First-principles data

## CH3-functionalized amorphous SiO2 (4.1 Si-CH3 per nm²), one impact of a neutral 25 eV H atom, θ = 0°, aim point 0.1 Å from the topmost Si atom, impact parameters 1.28 Å to H at 1.7 Å above the top and 1.40 Å to C at 0.8 Å above the top, T = 0 K, depth positive below the host's topmost atom and negative above
r²SCAN molecular dynamics results
remark: the pseudopotentials make the closest collision's repulsion too low; one trajectory, not a mean; a learned potential made the glass
kinetic energy of the projectile (at 0.1 fs): 25.01 eV
kinetic energy of the projectile (at 1 fs): 25.00 eV
kinetic energy of the projectile (at 2 fs): 24.95 eV
kinetic energy of the projectile (at 2.9 fs): 24.71 eV
kinetic energy of the projectile (at 3.8 fs): 24.10 eV
kinetic energy of the projectile (at 4.7 fs): 23.26 eV

## bare Si0.5Ge0.5(100), with buckled dimers (p(2×2)), one impact of a neutral 35 eV Ar atom, incident along the normal, on a line that passes 0.80 Å from Ge at the top and 1.81 Å from Ge 1.5 Å below the top, slab at 0 K, depths below the host's highest atom, negative above it
r²SCAN molecular dynamics results
remark: one trajectory, not a mean
kinetic energy of the projectile (at 1 fs): 34.99 eV
kinetic energy of the projectile (at 6 fs): 34.86 eV
kinetic energy of the projectile (at 11 fs): 34.13 eV
kinetic energy of the projectile (at 16.2 fs): 31.11 eV
kinetic energy of the projectile (at 21.8 fs): 19.58 eV
kinetic energy of the projectile (at 23.1 fs): 15.66 eV